First-principles data

compound; space group; system; functional; remark; result
wurtzite Al0.75Sc0.25N with Ca on 8.33% of the cation sites and Ti on 8.33% of the cation sites; -; stress-free, one quasi-random Al28Sc12Ti4Ca4N48 cell, lowest unconstrained path found for polarization reversal in 48 formula units; r2SCAN+rVV10; -; "average volume per cation in the transition-state structure 23.78 Å³; ratio of lattice constants c/a at the transition state 1.478; computed band gap (at the transition state) 2.07 eV"
interstitial oxygen near the interface between amorphous Al2O3 and the underlying amorphous InGaZn4O7; -; 0.1 Å into a-Al2O3 from interface 1, q = +2: 2 O neighbors, q = -2: 2 Al + 3 Zn neighbors, EF = E_VBM(a-InGaZn4O7), O2 molecule reference; hybrid DFT (HSE06); "one site in one model; not converged with the cell's size; its depth differs with its charge; not checked against measurements"; formation energy for a defect charge of +2 -0.86 eV
reaction Al(CH3)3* → Al(CH3)2* + CH3* on Al/Sc-terminated Al3Sc(111) precovered with 2.5 acac per nm²; -; 2.03 nm² cell, acac: acetylacetonate; r2SCAN+rVV10//rev-vdW-DF2; "the same calculation in rev-vdW-DF2 missed its lab check on clean surfaces' barriers; the layer rearranges into a higher form than its reference, and a lower one may exist; it binds differently on the clean surface; the clean surface's cell may differ in width"; change in apparent activation energy relative to the clean surface, both measured from the gas phase 0.68 eV
substitutional carbon (C_O) with additional hydrogen near the a-Al2O3/a-InGa3Zn2O8 heterointerface; -; z = 1.0 Å into amorphous InGa3Zn2O8, with z = 0 at interface 1; DFT (r2SCAN); "one site in one model; the passivant doesn't stay bonded at the defect; its depth differs with its charge; this method missed its lab check"; "O–H interatomic distance, q = +7 0.975 Å; harmonic O-H stretch frequency at charge +7 3567 cm^-1; anharmonic ν(O-H), q = +7 3355 cm^-1; harmonic O-D stretch wavenumber at charge state +7 2597 cm^-1; anharmonically corrected O-D stretch wavenumber for charge state +7 2484 cm^-1"
the gas-phase dissociative electron attachment e⁻ + Mg(NHMe)(NEtMe) → Mg(NHMe) + NEtMe⁻; -; -; PBE0-D3(BJ)//ωB97X-D3(BJ); not checked against measurements; thermochemical threshold at 0 K 2.24 eV
a free-standing (0001) film of 6 cation layers cut from wurtzite (P63mc) ZnO; -; 2×2 cell, with 1 × (O²⁻ added on the positive face and O²⁻ taken off on the negative face) per 36 Å² cell; r2SCAN+rVV10; not checked against measurements; "d_1,2 (cation layers numbered from the P+ surface) 2.604 Å; d_2,3 (cation layers numbered from the P+ surface) 2.603 Å; d_3,4 (cation layers numbered from the P+ surface) 2.609 Å; d_4,5 (cation layers numbered from the P+ surface) 2.608 Å; d_5,6 (cation layers numbered from the P+ surface) 2.609 Å"
gas-phase ion-pair formation e⁻ + Hf(allyl)(NMe2)3 → Hf(allyl)(NMe2)2⁺ + NMe2⁻ + e⁻; -; -; PBE0-D3(BJ)//ωB97X-D3(BJ); not checked against measurements; thermochemical threshold at 0 K 8.36 eV
A-type La2O3; -; Cr substitutional on La, μ_tot(q = +4) = 1 μB, μ_tot(q = +3) = 0 μB; DFT (r2SCAN); "one charge would lose its carrier to a band; such values missed their lab check"; "effective phonon energy ħΩ in charge state +4, along the +4/+3 configuration coordinate 16 meV; structural relaxation energy of the q = +3 state from the atomic positions of the q = +4 state 0.76 eV; Huang–Rhys factor in charge state +3, starting from the geometry of charge state +4 25; effective phonon energy ħΩ in charge state +3, along the +4/+3 configuration coordinate 23 meV; photoluminescence linewidth at 0 K for recombination of a conduction-band electron with the defect in charge state +4 0.42 eV"
amorphous Ga2O3; -; "Ga atom (neighbours O at 1.84, 1.85, 1.90 and 1.92 Å; nearest metal Ga at 2.95 Å; 1.72 Å from the defect) at an O vacancy (charge +2; the missing O was bonded to 3 Ga; nearest metals Ga at 1.7 Å, Ga at 2.1 Å, Ga at 2.8 Å, Ga at 3.1 Å and Ga at 3.6 Å)"; LAK on r2SCAN geometries; "such values missed their lab check; a learned potential made the glass; includes a lasting rearrangement of the glass"; "⁷¹Ga NMR quadrupolar coupling parameter C_Q 17.4 MHz; η (EFG) 0.71"
beta-Si3N4; No. 176; complex formed by a missing Si atom and a H interstitial, M_tot = 0 μ_B at q = +1, M_tot = 1 μ_B at q = 0, metastable state at q = 0; hybrid DFT (HSE06); "the same atoms are lower as another defect; such values missed their lab check"; "structural relaxation energy of the q = +1 state from the atomic positions of the q = 0 state 1.42 eV; Huang–Rhys factor in charge state +1, starting from the geometry of charge state 0 22; effective phonon energy ħΩ in charge state +1, along the +1/0 configuration coordinate 61 meV; structural relaxation energy of the q = 0 state from the atomic positions of the q = +1 state 1.29 eV; Huang–Rhys factor in charge state 0, starting from the geometry of charge state +1 18; effective phonon energy ħΩ in charge state 0, along the +1/0 configuration coordinate 66 meV"
second intermediate in the aqueous oxidation of the Si-Si bond of SiF3-SiH3 (a cluster model of silicon) by H2O2 with NH3; -; "3 further explicit waters, etchant at 1 mol/L, its parts already together, multistep oxidation; at this point: adduct"; ωB97M-V/SMD//B3LYP-D4; -; "Wiberg bond order between the central Si and the leaving Si 0.86; charge of the central Si in Knizia's intrinsic atomic orbital scheme 1.65 e; IAO charge on the leaving Si 0.27 e; Wiberg bond index (WBI) for the new Si-O bond 0.56"
substitutional nitrogen (N_O) near the interface in an amorphous Al2O3-on-InGaZnO4 stack, both layers amorphous; -; d = 5.2 Å from interface 2 into a-Al2O3, local coordination 3 × Al; hybrid DFT (HSE06); "one site in one model; shallow levels aren't counted; a nearby site is lower; a lower state of another sort isn't counted; includes a wider rearrangement of the stack; a more oxidized form may be more stable"; "most stable defect charge state with the Fermi energy at the amorphous InGaZnO4 valence-band edge 5 e; equilibrium charge state at EF = EC in a-InGaZnO4 -1 e"
Ti; No. 194; one argon atom captured by a single vacancy, p(Ar) = 1 bar, vacancies in thermal equilibrium, compound formation neglected; PBEsol on rescaled r2SCAN geometries; not checked against measurements; "log10 of the equilibrium concentration of dissolved Ar in atoms per host atom at 100 °C -79.4; log10 of the equilibrium concentration of dissolved Ar in atoms per host atom at 400 °C -46.3; log10 of the equilibrium concentration of dissolved Ar in atoms per host atom at 800 °C -30.9"
MgZnO2 (Pmc2₁) with 3.12% In on the Mg site, 6.6×10²⁰ In atoms/cm³; -; chemically ordered alloy, periodic neutral impurities, r2SCAN lattice of the undoped host, spin-orbit coupling neglected; DFT (r2SCAN); not checked against measurements; computed intrinsic band gap of the host material 2.659 eV
InGaZnO4; No. 10; complex formed by a Sn substitutional on Ga and a missing Ga atom, ordered cation arrangement, net magnetization 1 μB (q = -1), 0 μB (q = -2); DFT (r2SCAN); one charge is never the lowest (negative U); "mass-weighted displacement ΔQ between charge states -1 and -2 1.32 amu^½ Å; largest single-atom relaxation between charge states -1 and -2 0.10 Å"
α-Al2O3; No. 167; complex formed by a N substitutional on O and an Y substitutional on Al, charge +1, C1 symmetry, atom: the defect's N, with 1 O, 3 Al and 1 Y as neighbours; PBEsol at r2SCAN's lattice; -; ωE (stiffest axis, all other atoms clamped) 727 cm^-1
CHC* → C2* + H* on Ru(10-15) already carrying 8.9 × 10¹⁴ O adatoms/cm²; -; supercell area of 1.35 nm²; RPBE//rev-vdW-DF2; "not checked against measurements; the layer rearranges into a higher form than its reference, and a lower one may exist; the search may have missed a lower arrangement of the layer"; ΔE_rxn (species adsorbed separately) 0.69 eV
the reaction Al(CH3)3(g) + 1/4 [CuCl]4(g) → Cu(s) + Al(CH3)2Cl(g) + CH3(g); -; -; ωB97M(2) with measured sublimation enthalpies; the same calculation in ωB97M-V missed its lab check; enthalpy change of the reaction at 298 K 0.76 eV
α-cristobalite SiO2(101) with 4.9 single silanols per nm²; -; band of the Ge-O stretch of OH bonded to Ge (one mode per cell) at the reacting site before the step Ge-O-H* + HfCl4 → Ge-O-HfCl3* + HCl (earlier: GeCl4 binds at O-H and loses Cl as HCl, then H2O replaces the grafted group's Cl with OH, releasing HCl (three times)), 1.6 nm² cell; rev-vdW-DF2; such values missed their lab check in r2SCAN+rVV10; harmonic vibrational wavenumber ν̃ 695 cm^-1
AlN; -; Re substitutional on Al, charge -1, spin 5/2, about C3v symmetry, nucleus: Al with 4 N at 1.89 Å, 5.14 Å from the atom with the most spin; hybrid DFT (HSE06); the isotropic part lacks core polarization; "aluminum-27 A-tensor principal value closest to zero 2.25 MHz; intermediate-magnitude principal value of the ²⁷Al hyperfine tensor 2.25 MHz; largest-magnitude principal value of the ²⁷Al hyperfine tensor 3.09 MHz"
gas-phase dissociation BH(tBu)2 → B(tBu)2 + H; -; -; r2SCAN-D4//ωB97X-D3(BJ); not checked against measurements; bond dissociation energy at 0 K 4.17 eV
one H2O molecule on free-standing monolayer 1H-MoS2 with a hole of one ring (three Mo and three S columns); -; TS geometry for crossing the membrane; r2SCAN+rVV10; "the gas bonds to the opening on its way, and may stay there; the molecule can also react with the sheet"; "enlargement of the opening, measured as the mean in-plane movement of the guest's nearest neighbours away from it 0.00 Å; maximum atomic displacement in the sheet 0.05 Å; net magnetic moment 0.00 μ_B; largest absolute site moment pointing against the main moment, in its PAW sphere 0.54 μ_B; largest on-site moment in the PAW sphere, magnitude 0.54 μ_B"
monoclinic HfO2; P21/c; Ti on Hf's site next to interstitial H, net spin 1 μB at charge 0 and 0 μB at charge -1, in a metastable form at charge 0; hybrid DFT (HSE06); "one charge is never the lowest (negative U); a lower electronic state was found; one vibration describes it poorly; the host also self-traps holes; such values missed their lab check"; FWHM at 0 K of the luminescence from hole capture by a centre of charge -1 0.54 eV
cubic BAs; F-43m; Be on B's site next to a vacancy of As, charge 0, atom: Be with 3 As at 2.18 Å, part of the defect; r2SCAN ΔSCF; "such values missed their lab check, which had only other elements; one k-point can split like atoms by about 0.3 eV"; ΔEB(Be 1s) relative to Be_B (q = -1) 1.70 eV
non-crystalline In–Ga–Zn oxide with [In]:[Ga]:[Zn] = 2:3:1; -; "O atom (bonded to 4 In; 2.39 Å from the defect) at interstitial H (charge -1; as H on metal; nearest metals In at 1.9 Å, In at 2.0 Å, Ga at 2.7 Å, In at 3.1 Å and Zn at 3.2 Å)"; LAK on r2SCAN geometries; "such values missed their lab check; a learned potential made the glass; usually not the lowest form at this charge; includes a lasting rearrangement of the glass"; oxygen-17 quadrupolar coupling C_Q -1.83 MHz
As2Se3 in the amorphous state; -; one HF molecule, at rest in the lowest-energy site of one cell, centered 2.72 Å from the nearest atom of the pristine glass, shortest contact H–Se 2.17 Å; r2SCAN+rVV10; a learned potential made the glass; "highest harmonic frequency from the guest-only partial Hessian 3240 cm^-1; 2nd highest harmonic frequency of the guest (host atoms fixed) 660 cm^-1; 3rd largest harmonic wavenumber of the guest species with the host immobilized 620 cm^-1; 4th highest harmonic frequency from the guest-only partial Hessian 180 cm^-1; 5th highest harmonic frequency from the guest-only partial Hessian 110 cm^-1; 6th highest harmonic frequency from the guest-only partial Hessian 70 cm^-1"
amorphous Ga-Zn oxide (Ga:Zn = 1:1); -; "Ga atom (with a share of the trapped electrons; neighbours O at 1.87, 1.93 and 1.98 Å; nearest metal Ga at 2.47 Å; 1.66 Å from the defect) at an O vacancy holding one H (charge -1; as H on metal; the missing O was bonded to 2 Ga and 2 Zn; nearest metals Ga at 1.1 Å, Ga at 1.7 Å, Zn at 2.3 Å, Zn at 2.4 Å and Zn at 3.5 Å)"; DFT (r2SCAN); "such values missed their lab check; a learned potential made the glass; metals trap two of the electrons"; "⁷¹Ga NMR quadrupolar coupling parameter C_Q -21.4 MHz; η (EFG) 0.52"
product complex for the gas-phase ligand-exchange reaction Nb(CH3)3F2 + Al(CH3)3 → Nb(CH3)4F + Al(CH3)2F; -; calculated as a singlet; ωB97M-V//ωB97X-D3(BJ); not checked against measurements; H(298 K) − ΣH(free reactants, 298 K) -85.9 kJ/mol
amorphous Ga-Zn oxide (Ga:Zn = 5:1); -; O atom (neighbours Ga at 1.82 Å (which has 4 O), Zn at 1.91 Å (4 O), Ga at 1.92 Å (5 O)), defect-free, quenched sample 4, 1 eV broadening, energy scale calibrated to ZnO's measured peak; r2SCAN with half a core hole; "such values missed their lab check; a learned potential made the glass"; energy position of peak 5 of 5 in the O K-edge X-ray absorption near-edge structure 545.9 eV
aqueous SiF3-N(CH3)SiH3 + HF2⁻ reaction (Si–N cleavage, SiCN cluster model); -; associative pathway, 3 additional explicit waters, etchant concentration 1 mol/L; r2SCAN-D4/SMD//B3LYP-D4; this method missed its lab check; "ΔG(INT3, adduct) vs. separated reactants at 25 °C -62.7 kJ/mol; G_TS4 − ΣG(isolated reactants) at 25 °C (cleavage of the Si–N bond and transfer of H) -39.3 kJ/mol; ΔG(separated reactants → product complex) at 25 °C -69.9 kJ/mol"
clean NiSi(010) (Pnma setting, b the shortest axis); -; C atom (bonded to 2 H, C and Zn) of intact adsorbed ZnEt2, at a coverage of 0.44/nm²; r2SCAN on r2SCAN+rVV10 geometries; "the thin slab distorts; the surface is metastable, as it has a lower form; at best metastable, as a reacted form is lower"; "ground-state q_Bader(C) -0.32 e; final-state Bader charge of C, including the core-hole charge -1.15 e; gain in QTAIM electron population of the adsorbate due to the core hole (exaggerates the charge transfer) 0.51"
As vacancy near the pseudomorphic In0.5Al0.5As/In0.5Ga0.5As(001) interface; -; distance into In0.5Ga0.5As from interface 1: 3.7 Å, first coordination shell of 2 Ga and 2 In; hybrid DFT (HSE06); "one site in one model; one charge is only metastable; this method missed its lab check"; "Et − Ev (+3/+1), In0.5Ga0.5As -0.29 eV; E_CBM(In0.5Ga0.5As) − ε(+3/+1) 0.81 eV; Et − Ev (+3/+1), In0.5Al0.5As -0.07 eV; E_CBM(In0.5Al0.5As) − ε(+3/+1) 1.40 eV; Et − Ev (+2/+1), In0.5Ga0.5As -0.58 eV; E_CBM(In0.5Ga0.5As) − ε(+2/+1) 1.10 eV"